First-principles data

GaAl$_2$P$_3$ (space group P3m1, No. 156), +3% uniaxial strain along [0001], other dimensions held by DFT-LDA → energy difference ΔE with respect to the unstrained lattice 9.502 meV/atom, longitudinal stress in uniaxial tension (+) or compression (−) 4.994 GPa
ordered In$_{0.25}$Al$_{0.75}$Sb$_{0.25}$As$_{0.75}$ (space group P3m1, No. 156), +3% biaxial strain in the (10-10) plane by DFT-LDA → energy difference ΔE with respect to the unstrained lattice 17.36 meV/atom, half-trace of the in-plane stress tensor (compression negative) 3.653 GPa
Sb$_2$Se$_2$Te (space group R-3m, No. 166), -3% uniaxial strain along [0001] by DFT-LDA → energy difference ΔE with respect to the unstrained lattice 3.647 meV/atom, longitudinal stress in uniaxial tension (+) or compression (−) -1.421 GPa
PbSn$_2$ZnS$_4$ (space group Cm, No. 8), +3% biaxial strain in the (100) plane, other dimensions held by r²SCAN+SOC → energy difference ΔE with respect to the unstrained lattice 9.373 meV/atom, half-trace of the in-plane stress tensor (compression negative) 1.804 GPa